Task: estimate the r²SCAN ΔSCF on r²SCAN+rVV10 geometries result for a surface Si atom (bonded to F and Si, and to F and Cl of the adsorbate; 0.7 Å below the adsorbate-free surface's top heavy atom) beside reacted ClF3 (split into Cl (on Si) and 3 × F (on Si)) on Si(100)-(2×1), with one F on each dimer atom (coverage 0.85 per nm²) (remark: other products may be lower).
Answer: core-level Si 2p3/2 binding energy (from the vacuum level of the adsorbate-free surface, calibrated to one measured line) 108.59 eV, core-level Si 2p3/2 binding-energy shift (relative to the substrate's own line) 3.05 eV, initial-state part of the Si 2p3/2 shift (relative to the substrate's own line) 1.73 eV and final-state (screening) part of the Si 2p3/2 shift (relative to the substrate's own line) 1.32 eV

Q: What does PBEsol ΔSCF on r²SCAN+rVV10 geometries give for a surface Si atom (bonded to 3 Ge, and to F of the adsorbate; 0.5 Å below the adsorbate-free surface's top heavy atom) beside reacted SiF4 (split into F3Si (on Ge) and F (on Si)) on pristine Si0.5Ge0.5(100) with buckled dimers in a p(2×2) arrangement (adsorbed at an areal density of 0.82/nm²) (remark: its lab check passed, but had no case like this; one random arrangement of the alloy; other products may be lower)?
A: The core-level Si 2p3/2 binding energy (from the vacuum level of the adsorbate-free surface, calibrated to one measured line) is 105.31 eV and the core-level Si 2p3/2 binding-energy shift (relative to the substrate's own line) is 1.02 eV.

Q: What does HSE06 ΔSCF on r²SCAN+rVV10 geometries give for a surface Si atom (bonded to 3 N, and to Cl of the adsorbate; 0.1 Å below the adsorbate-free surface's top heavy atom) beside the adsorbed product of the step SiCl3* → SiCl2* + Cl* (earlier: Si2Cl6 dissociates at its bond to SiCl3; SiCl3 = trichlorosilyl) on adsorbate-free β-Si3N4(0001) (adsorbed at an areal density of 0.67/nm²) (remark: its lab check passed, but had no case like this; the surface is metastable, as it has a lower form; the product may have lower forms)?
A: The core-level Si 2p3/2 binding energy (from the vacuum level of the adsorbate-free surface, calibrated to one measured line) is 106.59 eV and the core-level Si 2p3/2 binding-energy shift (relative to the substrate's own line) is -0.22 eV.